First-principles data

| Formula | Space group | Case | Theory | Remark | Result |
|---|---|---|---|---|---|
| Au6In4SnBi | C2/m, no. 12 | -3.6% (010) biaxial strain | DFT (PBE) | - | maximum first-shell bond length around gold 3.117 angstrom; strain perpendicular to the (010) plane 5.911 % |
| AuInSn | Amm2 | -1% uniaxial strain along [001] | DFT (r2SCAN) | - | maximum first-shell bond length around gold 2.903 angstrom; average Poisson strain 0.385 % |
| Au3CuSn4 | P2/m, no. 10 | uniaxial [001] strain of -1.5% | DFT (r2SCAN) | - | maximum first-shell bond length around gold 2.966 angstrom; average Poisson strain 0.586 % |
| Pd3Au3Sn2 | Pmm2, no. 25 | 4 GPa | DFT (r2SCAN) | - | maximum first-shell bond length around gold 3.009 angstrom; relative volume change -2.614 % |
| CoAuCu2Sn4 | P2/m, no. 10 | -2% (001) biaxial strain | DFT (PBEsol) | - | maximum first-shell bond length around gold 2.775 angstrom; strain perpendicular to the (001) plane 2.346 % |
| AgSb2Au | Cmmm, no. 65 | 3 GPa | DFT (LDA) | - | maximum first-shell bond length around gold 3.161 angstrom; relative volume change -3.308 % |
| La2IrAuSi2 | Imm2, no. 44 | uniaxial [100] strain of -3% | DFT (PBEsol) | - | maximum first-shell bond length around gold 2.515 angstrom; average Poisson strain 0.969 % |
| LaAu | Cmcm, no. 63 | - | DFT (PBEsol) | - | maximum first-shell bond length around gold 3.198 angstrom |
| LiLa4AuO8 | Cmmm | - | DFT (PBEsol) | - | maximum first-shell bond length around gold 2.008 angstrom |
| AuCuSn2 | P-3m1, no. 164 | +3% (0001) biaxial strain | DFT (PBEsol) | doubtful | maximum first-shell bond length around gold 2.877 angstrom |
| AuSbPI | Pmc2_1, no. 26 | 4 GPa | PBE+D3(BJ) | - | maximum first-shell bond length around gold 2.819 angstrom; relative volume change -5.399 % |
| Au4Pb2P3Sb | Cm, no. 8 | uniaxial [100] strain of -1% | DFT (PBEsol) | - | maximum first-shell bond length around gold 2.899 angstrom; average Poisson strain 0.348 % |
| RhPt2Pd2Au3 | P2/m, no. 10 | -1% (001) biaxial strain | DFT (PBE) | - | maximum first-shell bond length around gold 2.931 angstrom; strain perpendicular to the (001) plane 1.052 % |
| Sr3Ca3Au2ZnHg | Amm2, no. 38 | +1.2% (001) biaxial strain | DFT (PBEsol) | - | maximum first-shell bond length around gold 3.344 angstrom; strain perpendicular to the (001) plane -1.170 % |
| PdAuAg2 | Pmm2, no. 25 | - | DFT (PBEsol) | - | maximum first-shell bond length around gold 2.860 angstrom |
| AuSn2Sb2 | Aea2 | +2% biaxial strain in the (001) plane | DFT (PBEsol) | - | maximum first-shell bond length around gold 3.013 angstrom; strain perpendicular to the (001) plane -2.061 % |